Relaxed structures from a DFT study of the reaction SiHCl* → SiCl* + H* (decomposition of an adsorbed fragment; the group's H moves to a surface Ge atom that is bonded to its site) bridging neighbouring atoms of two dimers in one row (Si and Si) on otherwise clean Si0.5Ge0.5(001)-2×1, strained to the lattice of Si (−2.0%)

They can include metastable forms and reference structures, such as a clean host or a free molecule. Learned potentials proposed many of the starting structures, and made any amorphous part.

A slab (ClGe56H33Si57), relaxed in r2SCAN+rVV10 with the first 64 atoms held:
147
Lattice="15.3748 0 0 0 15.3748 0 0 0 25" pbc="T T F"
H 1.922 0.803 6.033
H 5.766 0.766 6
H 9.609 0.803 6.033
H 13.453 0.766 6
H 1.922 3.04 6.033
H 9.609 3.04 6.033
H 5.766 3.078 6
H 13.453 3.078 6
H 1.922 4.647 6.033
H 5.766 4.647 6.033
H 9.609 4.61 6
H 13.453 4.61 6
H 1.922 6.884 6.033
H 5.766 6.884 6.033
H 9.609 6.921 6
H 13.453 6.921 6
H 1.922 8.453 6
H 5.766 8.453 6
H 9.609 8.453 6
H 13.453 8.491 6.033
H 13.453 10.728 6.033
H 1.922 10.765 6
H 5.766 10.765 6
H 9.609 10.765 6
H 1.922 12.335 6.033
H 5.766 12.335 6.033
H 9.609 12.297 6
H 13.453 12.335 6.033
H 1.922 14.571 6.033
H 5.766 14.571 6.033
H 9.609 14.609 6
H 13.453 14.571 6.033
Si 1.922 1.922 7.018
Ge 5.766 1.922 7.018
Si 9.609 1.922 7.018
Ge 13.453 1.922 7.018
Si 1.922 5.766 7.018
Si 5.766 5.766 7.018
Ge 9.609 5.766 7.018
Ge 13.453 5.766 7.018
Ge 1.922 9.609 7.018
Ge 5.766 9.609 7.018
Ge 9.609 9.609 7.018
Si 13.453 9.609 7.018
Si 1.922 13.453 7.018
Si 5.766 13.453 7.018
Ge 9.609 13.453 7.018
Si 13.453 13.453 7.018
Si 0 1.922 8.424
Ge 3.844 1.922 8.424
Si 7.687 1.922 8.424
Ge 11.531 1.922 8.424
Ge 0 5.766 8.424
Si 3.844 5.766 8.424
Ge 7.687 5.766 8.424
Ge 11.531 5.766 8.424
Ge 0 9.609 8.424
Si 3.844 9.609 8.424
Si 7.687 9.609 8.424
Si 11.531 9.609 8.424
Ge 0 13.453 8.424
Ge 3.844 13.453 8.424
Si 7.687 13.453 8.424
Si 11.531 13.453 8.424
Si 15.311 0.027 9.818
Ge 7.673 3.816 9.834
Si 11.562 3.846 9.837
Ge 15.302 3.817 9.846
Si 3.885 3.878 9.809
Ge 3.855 7.684 9.8
Ge 7.684 7.715 9.839
Ge 11.551 7.705 9.827
Si 15.346 7.686 9.816
Ge 3.881 11.504 9.837
Si 7.712 11.532 9.767
Si 11.564 11.544 9.757
Si 15.369 11.529 9.821
Si 7.674 15.373 9.797
Ge 11.534 15.338 9.871
Ge 3.841 15.371 9.888
Si 1.89 7.728 11.1
Si 1.909 11.511 11.135
Si 9.647 11.553 11.064
Si 1.841 0.035 11.155
Ge 1.94 3.816 11.16
Ge 9.635 3.837 11.211
Si 9.624 7.713 11.161
Si 9.551 15.333 11.184
Ge 5.76 3.848 11.328
Si 13.408 3.81 11.303
Ge 5.754 7.691 11.321
Ge 13.482 7.701 11.31
Ge 5.845 11.547 11.279
Ge 13.458 11.548 11.257
Ge 5.805 15.362 11.34
Si 13.459 15.365 11.309
Si 9.747 9.654 12.376
Si 9.594 1.869 12.521
Ge 1.986 5.838 12.515
Si 1.99 9.599 12.47
Si 9.559 13.396 12.499
Ge 1.906 13.452 12.51
Si 1.914 1.897 12.557
Ge 9.637 5.83 12.597
Si 13.415 1.906 12.692
Si 13.399 9.637 12.707
Si 13.457 13.461 12.716
Ge 5.745 1.925 12.829
Ge 13.368 5.727 12.762
Ge 5.803 5.777 12.829
Ge 5.786 9.631 12.76
Ge 5.831 13.429 12.851
Si 7.937 9.653 13.77
Si 0.04 9.645 13.913
Si 0.023 5.715 14.025
Si 3.746 9.697 14.035
Ge 11.435 13.246 14.008
Ge 0.006 1.808 14.073
Ge 7.813 1.788 14.136
Si 3.705 2.003 14.092
Ge 11.452 2.029 14.068
Ge 11.443 9.602 14.071
Si 3.761 13.305 14.076
Si 0.024 13.537 14.075
Ge 3.776 5.685 14.17
Ge 11.406 5.823 14.242
Si 7.872 13.487 14.153
Ge 7.786 5.912 14.28
Si 1.044 3.785 14.833
Si 0.914 7.694 14.767
Si 1.032 11.576 14.772
Ge 2.864 15.323 14.903
Ge 10.549 15.313 14.867
Ge 8.804 3.836 15.045
Si 3.24 7.748 15.242
Si 8.638 7.964 15.235
Si 8.504 11.43 15.165
Si 11.101 3.844 15.627
Ge 3.288 11.492 15.64
Si 8.277 15.3 15.633
Ge 3.281 3.786 15.729
Ge 11.034 11.447 15.709
Ge 0.476 15.322 15.702
Ge 11.121 7.793 15.755
H 3.475 7.838 16.712
Si 8.099 9.73 16.696
Cl 8.682 9.797 18.672

A slab (ClGe56H33Si57), relaxed in r2SCAN+rVV10 with the first 64 atoms held:
147
Lattice="15.3748 0 0 0 15.3748 0 0 0 25" pbc="T T F"
H 1.922 0.803 6.033
H 5.766 0.766 6
H 9.609 0.803 6.033
H 13.453 0.766 6
H 1.922 3.04 6.033
H 9.609 3.04 6.033
H 5.766 3.078 6
H 13.453 3.078 6
H 1.922 4.647 6.033
H 5.766 4.647 6.033
H 9.609 4.61 6
H 13.453 4.61 6
H 1.922 6.884 6.033
H 5.766 6.884 6.033
H 9.609 6.921 6
H 13.453 6.921 6
H 1.922 8.453 6
H 5.766 8.453 6
H 9.609 8.453 6
H 13.453 8.491 6.033
H 13.453 10.728 6.033
H 1.922 10.765 6
H 5.766 10.765 6
H 9.609 10.765 6
H 1.922 12.335 6.033
H 5.766 12.335 6.033
H 9.609 12.297 6
H 13.453 12.335 6.033
H 1.922 14.571 6.033
H 5.766 14.571 6.033
H 9.609 14.609 6
H 13.453 14.571 6.033
Si 1.922 1.922 7.018
Ge 5.766 1.922 7.018
Si 9.609 1.922 7.018
Ge 13.453 1.922 7.018
Si 1.922 5.766 7.018
Si 5.766 5.766 7.018
Ge 9.609 5.766 7.018
Ge 13.453 5.766 7.018
Ge 1.922 9.609 7.018
Ge 5.766 9.609 7.018
Ge 9.609 9.609 7.018
Si 13.453 9.609 7.018
Si 1.922 13.453 7.018
Si 5.766 13.453 7.018
Ge 9.609 13.453 7.018
Si 13.453 13.453 7.018
Si 0 1.922 8.424
Ge 3.844 1.922 8.424
Si 7.687 1.922 8.424
Ge 11.531 1.922 8.424
Ge 0 5.766 8.424
Si 3.844 5.766 8.424
Ge 7.687 5.766 8.424
Ge 11.531 5.766 8.424
Ge 0 9.609 8.424
Si 3.844 9.609 8.424
Si 7.687 9.609 8.424
Si 11.531 9.609 8.424
Ge 0 13.453 8.424
Ge 3.844 13.453 8.424
Si 7.687 13.453 8.424
Si 11.531 13.453 8.424
Si 15.313 0.03 9.812
Ge 7.672 3.817 9.836
Si 11.591 3.85 9.84
Ge 15.329 3.814 9.842
Si 3.894 3.869 9.792
Ge 3.824 7.685 9.811
Ge 7.671 7.716 9.847
Ge 11.553 7.711 9.835
Si 15.351 7.684 9.82
Ge 3.877 11.507 9.831
Si 7.701 11.528 9.77
Si 11.569 11.536 9.772
Si 15.373 11.536 9.808
Si 7.667 15.373 9.799
Ge 11.531 15.34 9.869
Ge 3.836 15.371 9.88
Si 1.842 0.033 11.145
Ge 1.975 3.815 11.144
Si 1.873 7.72 11.143
Si 1.909 11.518 11.116
Si 9.63 11.549 11.073
Ge 9.648 3.814 11.191
Si 9.616 7.715 11.168
Si 9.546 15.33 11.184
Si 13.457 0.007 11.294
Ge 5.752 3.837 11.325
Si 13.441 3.825 11.308
Ge 5.732 7.693 11.323
Ge 13.483 7.703 11.314
Ge 5.833 11.543 11.285
Ge 13.48 11.553 11.26
Ge 5.793 15.354 11.336
Si 9.754 9.654 12.411
Si 1.919 1.898 12.526
Si 9.594 1.863 12.531
Ge 1.916 5.791 12.531
Si 1.924 9.635 12.464
Si 9.554 13.393 12.503
Ge 1.889 13.453 12.491
Ge 9.638 5.806 12.568
Si 13.433 1.918 12.687
Si 13.515 9.64 12.71
Si 13.469 13.486 12.696
Ge 5.718 1.914 12.827
Ge 13.487 5.734 12.78
Ge 5.736 5.773 12.82
Ge 5.728 9.625 12.779
Ge 5.796 13.423 12.852
Si 7.891 9.63 13.811
Ge 0.032 1.866 14.042
Si 0.11 9.542 13.981
Si 3.676 9.727 14.049
Ge 11.525 9.76 14.003
Ge 11.455 13.292 13.984
Ge 7.788 1.746 14.132
Si 3.682 2.007 14.089
Ge 11.467 2.036 14.068
Si 0.095 5.912 14.116
Si 3.723 13.287 14.076
Si 7.842 13.454 14.143
Si 0.017 13.581 14.056
Ge 3.745 5.649 14.222
Ge 11.468 5.674 14.155
Ge 7.754 5.826 14.209
Si 0.949 3.889 14.848
Si 2.802 7.718 14.823
Si 0.914 11.576 14.752
Ge 2.84 15.322 14.884
Ge 10.547 15.333 14.868
Ge 8.789 3.781 15.028
Si 8.58 7.839 15.217
Si 8.639 11.459 15.158
Ge 11.004 7.769 15.271
Si 0.572 7.772 15.511
Si 8.274 15.267 15.625
Si 11.09 3.821 15.663
Ge 3.17 11.511 15.658
Ge 11.081 11.514 15.703
Ge 0.457 15.37 15.686
Ge 3.207 3.753 15.757
Si 7.744 9.671 16.397
H 11.441 7.86 16.741
Cl 5.752 9.51 16.946

A slab (ClGe56H33Si57), relaxed in r2SCAN+rVV10 with the first 64 atoms held:
147
Lattice="15.3748 0 0 0 15.3748 0 0 0 25" pbc="T T F"
H 1.922 0.803 6.033
H 5.766 0.766 6
H 9.609 0.803 6.033
H 13.453 0.766 6
H 1.922 3.04 6.033
H 9.609 3.04 6.033
H 5.766 3.078 6
H 13.453 3.078 6
H 1.922 4.647 6.033
H 5.766 4.647 6.033
H 9.609 4.61 6
H 13.453 4.61 6
H 1.922 6.884 6.033
H 5.766 6.884 6.033
H 9.609 6.921 6
H 13.453 6.921 6
H 1.922 8.453 6
H 5.766 8.453 6
H 9.609 8.453 6
H 13.453 8.491 6.033
H 13.453 10.728 6.033
H 1.922 10.765 6
H 5.766 10.765 6
H 9.609 10.765 6
H 1.922 12.335 6.033
H 5.766 12.335 6.033
H 9.609 12.297 6
H 13.453 12.335 6.033
H 1.922 14.571 6.033
H 5.766 14.571 6.033
H 9.609 14.609 6
H 13.453 14.571 6.033
Si 1.922 1.922 7.018
Ge 5.766 1.922 7.018
Si 9.609 1.922 7.018
Ge 13.453 1.922 7.018
Si 1.922 5.766 7.018
Si 5.766 5.766 7.018
Ge 9.609 5.766 7.018
Ge 13.453 5.766 7.018
Ge 1.922 9.609 7.018
Ge 5.766 9.609 7.018
Ge 9.609 9.609 7.018
Si 13.453 9.609 7.018
Si 1.922 13.453 7.018
Si 5.766 13.453 7.018
Ge 9.609 13.453 7.018
Si 13.453 13.453 7.018
Si 0 1.922 8.424
Ge 3.844 1.922 8.424
Si 7.687 1.922 8.424
Ge 11.531 1.922 8.424
Ge 0 5.766 8.424
Si 3.844 5.766 8.424
Ge 7.687 5.766 8.424
Ge 11.531 5.766 8.424
Ge 0 9.609 8.424
Si 3.844 9.609 8.424
Si 7.687 9.609 8.424
Si 11.531 9.609 8.424
Ge 0 13.453 8.424
Ge 3.844 13.453 8.424
Si 7.687 13.453 8.424
Si 11.531 13.453 8.424
Si 7.665 -0.001 9.794
Si 15.319 0.031 9.808
Ge 7.68 3.816 9.842
Si 11.589 3.85 9.845
Ge 15.324 3.815 9.847
Si 3.898 3.87 9.795
Ge 3.821 7.684 9.813
Ge 7.663 7.715 9.841
Ge 11.552 7.711 9.838
Si 15.35 7.683 9.818
Ge 3.876 11.507 9.831
Si 7.702 11.526 9.772
Si 11.564 11.536 9.771
Si 15.37 11.534 9.81
Ge 11.536 15.34 9.863
Ge 3.836 15.373 9.877
Si 1.846 0.036 11.144
Ge 1.976 3.817 11.143
Si 1.869 7.719 11.144
Si 1.906 11.517 11.117
Si 9.632 11.527 11.079
Ge 9.655 3.82 11.207
Si 9.603 7.691 11.161
Si 9.548 15.335 11.17
Si 13.464 0.016 11.285
Ge 5.758 3.848 11.33
Si 13.436 3.837 11.318
Ge 5.729 7.688 11.324
Ge 13.489 7.693 11.313
Ge 5.833 11.539 11.286
Ge 13.47 11.543 11.262
Ge 5.792 15.367 11.332
Si 9.753 9.62 12.411
Si 1.922 1.9 12.526
Si 9.593 1.853 12.532
Ge 1.915 5.79 12.535
Si 1.922 9.635 12.466
Si 9.536 13.393 12.475
Ge 1.89 13.455 12.486
Ge 9.653 5.81 12.597
Si 13.437 1.92 12.686
Si 13.515 9.631 12.711
Si 13.498 13.49 12.676
Ge 5.721 1.923 12.829
Ge 13.455 5.74 12.806
Ge 5.758 5.781 12.836
Ge 5.728 9.62 12.78
Ge 5.781 13.433 12.837
Si 7.892 9.61 13.814
Ge 11.458 13.421 13.922
Ge 0.036 1.87 14.041
Si 0.108 9.536 13.986
Ge 11.527 9.457 14.003
Si 3.676 9.726 14.048
Ge 7.795 1.787 14.132
Si 3.685 2.014 14.092
Ge 11.473 2.066 14.07
Si 0.086 5.913 14.112
Si 3.718 13.293 14.074
Si 7.825 13.504 14.118
Si 0.028 13.581 14.059
Ge 3.751 5.653 14.219
Ge 11.452 5.821 14.214
Ge 7.766 5.885 14.252
Si 0.948 3.897 14.848
Si 2.802 7.716 14.824
Si 0.917 11.569 14.75
Ge 10.509 0.025 14.906
Ge 2.841 15.33 14.884
Ge 8.804 3.828 15.023
Si 8.742 7.855 15.231
Si 8.481 11.476 15.156
Ge 10.909 11.454 15.223
Si 0.573 7.768 15.513
Si 11.099 3.873 15.62
Si 8.23 15.294 15.637
Ge 0.458 0 15.688
Ge 3.173 11.513 15.655
Ge 3.207 3.761 15.756
Ge 11.167 7.752 15.763
Si 7.746 9.62 16.4
H 11.411 11.539 16.671
Cl 5.748 9.5 16.932

A slab (ClGe56H35Si57), relaxed in r2SCAN+rVV10 with the first 64 atoms held:
149
Lattice="15.3748 0 0 0 15.3748 0 0 0 25" pbc="T T F"
H 1.922 0.803 6.033
H 5.766 0.766 6
H 9.609 0.803 6.033
H 13.453 0.766 6
H 1.922 3.04 6.033
H 9.609 3.04 6.033
H 5.766 3.078 6
H 13.453 3.078 6
H 1.922 4.647 6.033
H 5.766 4.647 6.033
H 9.609 4.61 6
H 13.453 4.61 6
H 1.922 6.884 6.033
H 5.766 6.884 6.033
H 9.609 6.921 6
H 13.453 6.921 6
H 1.922 8.453 6
H 5.766 8.453 6
H 9.609 8.453 6
H 13.453 8.491 6.033
H 13.453 10.728 6.033
H 1.922 10.765 6
H 5.766 10.765 6
H 9.609 10.765 6
H 1.922 12.335 6.033
H 5.766 12.335 6.033
H 9.609 12.297 6
H 13.453 12.335 6.033
H 1.922 14.571 6.033
H 5.766 14.571 6.033
H 9.609 14.609 6
H 13.453 14.571 6.033
Si 1.922 1.922 7.018
Ge 5.766 1.922 7.018
Si 9.609 1.922 7.018
Ge 13.453 1.922 7.018
Si 1.922 5.766 7.018
Si 5.766 5.766 7.018
Ge 9.609 5.766 7.018
Ge 13.453 5.766 7.018
Ge 1.922 9.609 7.018
Ge 5.766 9.609 7.018
Ge 9.609 9.609 7.018
Si 13.453 9.609 7.018
Si 1.922 13.453 7.018
Si 5.766 13.453 7.018
Ge 9.609 13.453 7.018
Si 13.453 13.453 7.018
Si 0 1.922 8.424
Ge 3.844 1.922 8.424
Si 7.687 1.922 8.424
Ge 11.531 1.922 8.424
Ge 0 5.766 8.424
Si 3.844 5.766 8.424
Ge 7.687 5.766 8.424
Ge 11.531 5.766 8.424
Ge 0 9.609 8.424
Si 3.844 9.609 8.424
Si 7.687 9.609 8.424
Si 11.531 9.609 8.424
Ge 0 13.453 8.424
Ge 3.844 13.453 8.424
Si 7.687 13.453 8.424
Si 11.531 13.453 8.424
Si 15.313 0.03 9.813
Ge 7.672 3.817 9.841
Ge 15.322 3.815 9.847
Si 3.896 3.871 9.796
Si 11.582 3.852 9.848
Ge 3.827 7.682 9.812
Ge 7.661 7.711 9.84
Ge 11.559 7.703 9.827
Si 15.356 7.682 9.82
Si 0.004 11.536 9.811
Ge 3.879 11.509 9.83
Si 7.696 11.531 9.766
Si 11.575 11.543 9.761
Si 7.664 15.373 9.799
Ge 11.524 15.338 9.873
Ge 3.838 15.37 9.881
Si 9.64 11.558 11.045
Si 1.844 0.031 11.145
Ge 1.973 3.816 11.144
Si 1.876 7.717 11.143
Si 9.616 7.687 11.137
Si 1.914 11.513 11.121
Ge 9.642 3.825 11.211
Si 9.537 15.329 11.192
Si 13.455 0.012 11.296
Ge 5.755 3.849 11.336
Si 13.432 3.833 11.319
Ge 5.729 7.69 11.327
Ge 13.487 7.695 11.308
Ge 5.831 11.541 11.287
Ge 13.477 11.554 11.257
Ge 5.794 15.353 11.341
Si 9.701 9.641 12.326
Si 1.916 1.897 12.524
Si 9.582 1.863 12.539
Ge 1.912 5.789 12.536
Si 1.933 9.629 12.47
Si 9.517 13.383 12.503
Ge 1.89 13.452 12.493
Ge 9.605 5.819 12.6
Si 13.429 1.92 12.695
Si 13.539 9.637 12.696
Si 13.491 13.485 12.696
Ge 5.712 1.917 12.825
Ge 13.472 5.744 12.802
Ge 5.759 5.782 12.845
Ge 5.752 9.623 12.774
Ge 5.801 13.422 12.859
Si 7.919 9.639 13.766
Ge 11.499 9.611 13.898
Ge 11.444 13.412 13.946
Ge 0.035 1.877 14.041
Si 0.121 9.548 13.989
Si 3.699 9.714 14.045
Ge 7.778 1.776 14.138
Si 3.677 2.003 14.088
Ge 11.459 2.058 14.076
Si 0.091 5.925 14.125
Si 3.726 13.281 14.078
Si 0.029 13.586 14.072
Ge 3.747 5.645 14.221
Ge 11.441 5.694 14.176
Si 7.833 13.43 14.182
Ge 7.75 5.912 14.284
Si 2.809 7.714 14.827
Si 0.935 11.579 14.759
Ge 10.492 0.017 14.915
Si 0.949 3.903 14.85
Ge 2.842 15.315 14.884
Ge 8.759 3.826 15.036
Ge 10.894 7.761 15.318
Si 8.473 7.99 15.325
Si 8.388 11.362 15.271
Ge 10.822 11.475 15.267
Si 0.577 7.78 15.525
Si 8.22 15.28 15.637
Ge 0.461 0.009 15.692
Si 11.062 3.833 15.668
Ge 3.192 11.499 15.658
Ge 3.205 3.751 15.756
H 11.47 7.931 16.733
H 11.46 11.478 16.663
Si 7.812 9.674 16.89
Cl 5.768 9.562 17.224
H 8.438 9.712 18.241

A slab (ClGe56H33Si57), relaxed in r2SCAN+rVV10 with the first 64 atoms held:
147
Lattice="15.3748 0 0 0 15.3748 0 0 0 25" pbc="T T F"
H 1.922 0.803 6.033
H 5.766 0.766 6
H 9.609 0.803 6.033
H 13.453 0.766 6
H 1.922 3.04 6.033
H 9.609 3.04 6.033
H 5.766 3.078 6
H 13.453 3.078 6
H 1.922 4.647 6.033
H 5.766 4.647 6.033
H 9.609 4.61 6
H 13.453 4.61 6
H 1.922 6.884 6.033
H 5.766 6.884 6.033
H 9.609 6.921 6
H 13.453 6.921 6
H 1.922 8.453 6
H 5.766 8.453 6
H 9.609 8.453 6
H 13.453 8.491 6.033
H 13.453 10.728 6.033
H 1.922 10.765 6
H 5.766 10.765 6
H 9.609 10.765 6
H 1.922 12.335 6.033
H 5.766 12.335 6.033
H 9.609 12.297 6
H 13.453 12.335 6.033
H 1.922 14.571 6.033
H 5.766 14.571 6.033
H 9.609 14.609 6
H 13.453 14.571 6.033
Si 1.922 1.922 7.018
Ge 5.766 1.922 7.018
Si 9.609 1.922 7.018
Ge 13.453 1.922 7.018
Si 1.922 5.766 7.018
Si 5.766 5.766 7.018
Ge 9.609 5.766 7.018
Ge 13.453 5.766 7.018
Ge 1.922 9.609 7.018
Ge 5.766 9.609 7.018
Ge 9.609 9.609 7.018
Si 13.453 9.609 7.018
Si 1.922 13.453 7.018
Si 5.766 13.453 7.018
Ge 9.609 13.453 7.018
Si 13.453 13.453 7.018
Si 0 1.922 8.424
Ge 3.844 1.922 8.424
Si 7.687 1.922 8.424
Ge 11.531 1.922 8.424
Ge 0 5.766 8.424
Si 3.844 5.766 8.424
Ge 7.687 5.766 8.424
Ge 11.531 5.766 8.424
Ge 0 9.609 8.424
Si 3.844 9.609 8.424
Si 7.687 9.609 8.424
Si 11.531 9.609 8.424
Ge 0 13.453 8.424
Ge 3.844 13.453 8.424
Si 7.687 13.453 8.424
Si 11.531 13.453 8.424
Si 7.664 -0.001 9.795
Si 15.315 0.03 9.811
Ge 7.671 3.816 9.839
Ge 15.324 3.815 9.846
Si 3.893 3.87 9.792
Si 11.586 3.85 9.843
Ge 3.829 7.684 9.814
Ge 7.663 7.713 9.844
Ge 11.555 7.707 9.831
Si 15.356 7.683 9.82
Si 0.003 11.535 9.811
Ge 3.883 11.507 9.833
Si 7.698 11.529 9.772
Si 11.57 11.541 9.766
Ge 11.528 15.34 9.869
Ge 3.835 15.371 9.878
Si 1.844 0.029 11.145
Ge 1.973 3.814 11.144
Si 1.876 7.716 11.143
Si 1.914 11.512 11.12
Si 9.638 11.551 11.063
Ge 9.647 3.818 11.198
Si 9.614 7.696 11.151
Si 9.541 15.334 11.181
Si 13.457 0.016 11.292
Ge 5.749 3.842 11.327
Si 13.434 3.832 11.315
Ge 5.731 7.696 11.333
Ge 13.486 7.696 11.309
Ge 5.835 11.532 11.298
Ge 13.476 11.553 11.257
Ge 5.79 15.357 11.332
Si 9.695 9.643 12.369
Si 1.917 1.896 12.522
Si 9.584 1.862 12.533
Ge 1.911 5.787 12.537
Si 1.932 9.628 12.468
Ge 1.891 13.45 12.494
Si 9.515 13.392 12.495
Ge 9.62 5.807 12.581
Si 13.43 1.922 12.692
Si 13.537 9.638 12.7
Si 13.497 13.49 12.688
Ge 5.711 1.915 12.821
Ge 13.473 5.742 12.797
Ge 5.743 5.773 12.828
Ge 5.756 9.618 12.804
Ge 5.79 13.429 12.847
Si 7.914 9.627 13.838
Ge 11.511 9.607 13.933
Ge 11.454 13.419 13.935
Ge 0.036 1.88 14.037
Si 0.122 9.551 13.986
Si 3.69 9.712 14.049
Ge 7.778 1.771 14.13
Si 3.676 2.001 14.086
Ge 11.461 2.061 14.072
Si 0.088 5.926 14.124
Si 3.724 13.28 14.08
Si 0.029 13.591 14.072
Ge 3.745 5.643 14.224
Ge 11.446 5.685 14.168
Ge 7.747 5.88 14.231
Si 7.821 13.459 14.151
Si 0.949 3.906 14.849
Si 2.801 7.711 14.83
Si 0.932 11.584 14.758
Ge 10.493 0.021 14.9
Ge 2.842 15.314 14.887
Ge 8.756 3.818 15.028
Ge 10.892 7.737 15.325
Si 8.472 7.902 15.324
Si 8.366 11.429 15.264
Ge 10.808 11.5 15.272
Si 0.569 7.781 15.524
Si 8.218 15.282 15.632
Ge 0.46 0.015 15.691
Si 11.062 3.832 15.667
Ge 3.189 11.498 15.66
Ge 3.204 3.748 15.757
H 11.457 7.882 16.745
Si 7.817 9.66 16.845
Cl 5.752 9.531 17.151
